Calculated properties

Calculations on W2VSe4Te2 (space group P3m1) (-1% biaxial strain in the (0001) plane) with PBEsol+DMFT yield a largest lasting moment of a d shell in the paramagnet of 0.918 μB, a largest instantaneous moment of a d shell of 2.087 μB and a mass enhancement of the quasiparticles of 1.651.
With PBEsol+DMFT, we obtain for MnPdNiGa (space group I-4m2) (+2% biaxial strain in the (001) plane, other dimensions held) a largest lasting moment of a d shell in the paramagnet of 3.683 μB and a largest instantaneous moment of a d shell of 3.808 μB.
Calculations on Ti2IrPtNi2Al2 (space group P-4m2) with PBEsol+DMFT yield a largest lasting moment of a d shell in the paramagnet of 0.185 μB, a largest instantaneous moment of a d shell of 1.563 μB and a mass enhancement of the quasiparticles of 1.308.
With PBEsol+DMFT, we obtain for tetragonal copper nitroprusside (FeCuC5N6O) a largest lasting moment of a d shell in the paramagnet of 0.739 μB and a largest instantaneous moment of a d shell of 1.526 μB.
Calculations on Co4CuSn5 (space group P4/mmm) with PBEsol+DMFT yield a largest lasting moment of a d shell in the paramagnet of 0.343 μB, a largest instantaneous moment of a d shell of 1.367 μB and a mass enhancement of the quasiparticles of 1.542.
With PBEsol+DMFT, we obtain for SrNiO3 (space group P63mc) a largest lasting moment of a d shell in the paramagnet of 0.045 μB and a largest instantaneous moment of a d shell of 1.181 μB.
Calculations on ZrV2N (space group Cmmm) (at 15 GPa) with PBEsol+DMFT yield a largest lasting moment of a d shell in the paramagnet of 0.213 μB, a largest instantaneous moment of a d shell of 1.817 μB and a mass enhancement of the quasiparticles of 1.231.
With PBEsol+DMFT, we obtain for CuB2SiO6 (space group R-3) a largest lasting moment of a d shell in the paramagnet of 0.932 μB and a largest instantaneous moment of a d shell of 0.967 μB.
With PBEsol+DMFT, we obtain for CsVCl3 (space group P63/mmc) (+1.5% biaxial strain in the (0001) plane, other dimensions held) a largest lasting moment of a d shell in the paramagnet of 2.917 μB and a largest instantaneous moment of a d shell of 3.006 μB.
Calculations on TaRh2 (space group Cmcm) with PBEsol+DMFT yield a largest lasting moment of a d shell in the paramagnet of 0.064 μB, a largest instantaneous moment of a d shell of 1.257 μB and a mass enhancement of the quasiparticles of 1.077.
With PBEsol+DMFT, we obtain for RuBi2O6 (space group C2/m) (-1.6% biaxial strain in the (100) plane) a largest lasting moment of a d shell in the paramagnet of 0.229 μB, a largest instantaneous moment of a d shell of 1.679 μB and a mass enhancement of the quasiparticles of 1.184.
Calculations on HfNb3Co8Al4 (space group Pm-3m) with PBEsol+DMFT yield a largest lasting moment of a d shell in the paramagnet of 0.506 μB, a largest instantaneous moment of a d shell of 1.702 μB and a mass enhancement of the quasiparticles of 1.944.
With PBEsol+DMFT, we obtain for IrNiAg3Pt2 (space group Cm) (on the lattice of IrNiCu2Ag3) a largest lasting moment of a d shell in the paramagnet of 0.509 μB, a largest instantaneous moment of a d shell of 1.035 μB and a mass enhancement of the quasiparticles of 1.481.
With PBEsol+DMFT, we obtain for Ba2CoPtN (space group P4/mmm) a largest lasting moment of a d shell in the paramagnet of 1.595 μB and a largest instantaneous moment of a d shell of 1.951 μB.
With PBEsol+DMFT, we obtain for TlCdCrI6 (space group P312) a largest lasting moment of a d shell in the paramagnet of 3.340 μB and a largest instantaneous moment of a d shell of 3.527 μB.
Calculations on CoNiAs (space group F-43m) with PBEsol+DMFT yield a largest lasting moment of a d shell in the paramagnet of 0.226 μB, a largest instantaneous moment of a d shell of 1.428 μB and a mass enhancement of the quasiparticles of 1.430.
With PBEsol+DMFT, we obtain for ordered W0.4Mo0.6N (space group P-6m2) a largest lasting moment of a d shell in the paramagnet of 0.133 μB, a largest instantaneous moment of a d shell of 1.719 μB and a mass enhancement of the quasiparticles of 1.093.
With PBEsol+DMFT, we obtain for nickel(III) oxide (space group Ia-3) a largest lasting moment of a d shell in the paramagnet of 0.967 μB, a largest instantaneous moment of a d shell of 1.480 μB and a mass enhancement of the quasiparticles of 4.518.
With PBEsol+DMFT, we obtain for Ti2MnIr2PdAl2 (space group P-4m2) a largest lasting moment of a d shell in the paramagnet of 0.189 μB, a largest instantaneous moment of a d shell of 1.851 μB and a mass enhancement of the quasiparticles of 1.139.
Calculations on Fe7Co2 (space group P-3m1) with PBEsol+DMFT yield a largest lasting moment of a d shell in the paramagnet of 2.004 μB and a largest instantaneous moment of a d shell of 2.449 μB.
With PBEsol+DMFT, we obtain for C12H12CrO6 (space group R3) (at 1.5 GPa) a largest lasting moment of a d shell in the paramagnet of 0.050 μB and a largest instantaneous moment of a d shell of 1.675 μB.
With PBEsol+DMFT, we obtain for VFeCoAg (space group Pmmm) a largest lasting moment of a d shell in the paramagnet of 0.988 μB, a largest instantaneous moment of a d shell of 2.045 μB and a mass enhancement of the quasiparticles of 2.148.
Calculations on PtNiSi (space group P4/nmm) with PBEsol+DMFT yield a largest lasting moment of a d shell in the paramagnet of 0.019 μB, a largest instantaneous moment of a d shell of 0.949 μB and a mass enhancement of the quasiparticles of 1.084.
With PBEsol+DMFT, we obtain for Sc5CoGa4 (space group P4/mmm) (-1% biaxial strain in the (001) plane) a largest lasting moment of a d shell in the paramagnet of 0.478 μB, a largest instantaneous moment of a d shell of 1.495 μB and a mass enhancement of the quasiparticles of 1.306.
Calculations on ordered NbW0.5Mo0.5 (space group P4/mmm) with PBEsol+DMFT yield a largest lasting moment of a d shell in the paramagnet of 0.049 μB, a largest instantaneous moment of a d shell of 1.750 μB and a mass enhancement of the quasiparticles of 1.061.
Calculations on MoFe3B4 (space group P-1) with PBEsol+DMFT yield a largest lasting moment of a d shell in the paramagnet of 1.262 μB, a largest instantaneous moment of a d shell of 2.081 μB and a mass enhancement of the quasiparticles of 2.492.
Calculations on Nb2Co (space group P-3m1) (-1% biaxial strain in the (0001) plane) with PBEsol+DMFT yield a largest lasting moment of a d shell in the paramagnet of 0.654 μB, a largest instantaneous moment of a d shell of 1.747 μB and a mass enhancement of the quasiparticles of 1.803.
Calculations on Ta3MnO8 (space group Cm) with PBEsol+DMFT (remark: not the ground state) yield a largest lasting moment of a d shell in the paramagnet of 4.813 μB and a largest instantaneous moment of a d shell of 4.832 μB.
With PBEsol+DMFT, we obtain for CrIr3 (space group Pm-3m) (-0.75% uniaxial strain along [111]) a largest lasting moment of a d shell in the paramagnet of 1.086 μB, a largest instantaneous moment of a d shell of 2.298 μB and a mass enhancement of the quasiparticles of 1.784.
With PBEsol+DMFT, we obtain for CsRbRhCl4Br2 (space group I-4m2) a largest lasting moment of a d shell in the paramagnet of 0.701 μB and a largest instantaneous moment of a d shell of 1.396 μB.
With PBEsol+DMFT, we obtain for Pd3Pt2Ni3 (space group R3m) (at 16 GPa) a largest lasting moment of a d shell in the paramagnet of 0.492 μB, a largest instantaneous moment of a d shell of 1.059 μB and a mass enhancement of the quasiparticles of 1.881.
Calculations on Fe6GaMg (space group P4/mmm) with PBEsol+DMFT yield a largest lasting moment of a d shell in the paramagnet of 2.099 μB and a largest instantaneous moment of a d shell of 2.463 μB.